Calculated properties

formula; space group; case; functional; result
Hf3Ti3CoSb2; P-62m; -; PBEsol; E_f -0.47 eV per atom
orthorhombic Ti2V4Pd3; Fmm2; -; HSE06; calculated band gap 0.00 eV
MoCo2Ni; I-4m2; (100) surface, 7.1 Å film; EAM (force field); E_surf 1.95 J m⁻²
tetragonal Mo6PtAl; P-4m2; neutral O interstitial (O_i), 32-atom cell, from the pure elements; PBEsol; formation energy 0.12 eV
cubic Fr2AgInCl6; Fm-3m; neutral In vacancy (V_In), 40-atom cell, from the pure elements; PBEsol; formation energy 4.48 eV
(001)-oriented tetragonal Mg4LaIr2 surface; P42/mnm; 10.0 Å film; r2SCAN; E_surf 1.26 J m⁻²
Rb2YScS4; -; (11-20) thin film, about 8 Å thick, with Cs for the outermost Rb; r2SCAN; calculated band gap 2.50 eV
cubic Ta3Pd; Pm-3n; neutral Pd vacancy (V_Pd), 32-atom cell; r2SCAN+SOC; density of states N(E) averaged over approximately EF ± 0.4 eV 0.907 states/eV per atom
tetragonal SrFe2P2; I4/mmm; -; r2SCAN; density of states N(E) averaged over approximately EF ± 0.2 eV 0.458 states/eV per atom
NiAg2Cu2Ir2; Cm; -; r2SCAN; atomic volume 13.8 Å³ per atom
YPd5Ga; P4/mmm; Cd substituting for Ga, 1 in 4; HISS; density of states N(E) averaged over approximately EF ± 0.4 eV 0.242 states/eV per atom
tetragonal MgSc2CSb; P4/mmm; neutral native C interstitial (C_i), 30-atom cell, from the pure elements; r2SCAN; formation energy 0.91 eV